Calculated properties

r2SCAN+U predicts that CoCu₂O₄ [Fd3̄m, #227] has an interband ε2 (0.5 eV) of 0.00, an interband ε2 (0.75 eV) of 0.01, an interband ε2 (1 eV) of 0.99, an interband ε2 (1.25 eV) of 3.2, an interband ε2 (1.5 eV) of 8.9 and an interband ε2 (2 eV) of 16. DFT-r2SCAN predicts that AuPt₄La₂Si₃ [P4̄m2, #115] has an interband ε2 (0.5 eV) of 64, an interband ε2 (0.75 eV) of 48, an interband ε2 (1 eV) of 34, an interband ε2 (1.25 eV) of 22, an interband ε2 (1.5 eV) of 16 and an interband ε2 (2 eV) of 12. DFT-r2SCAN gives Au₃La₂Sr [P4/mmm, #123] an interband ε2 (3 eV) of 3.7 and an interband ε2 (5 eV) of 7.7. DFT-r2SCAN predicts that Ni₄HoP₂ [P4₂/mnm, #136] has an interband ε2 (0.5 eV) of 109, an interband ε2 (0.75 eV) of 52, an interband ε2 (1 eV) of 30, an interband ε2 (1.25 eV) of 24, an interband ε2 (1.5 eV) of 19 and an interband ε2 (2 eV) of 13.